DFT results

HSE06 hybrid DFT run on InCSO₃F₃ (P1̄, #2) finished: calculated smallest direct gap = 5.04 eV, calculated band-gap energy (incl. SOC) = 4.85 eV
HSE06 hybrid DFT run on Rb2NaVCl6 (Fm-3m) finished: calculated smallest direct gap = 3.08 eV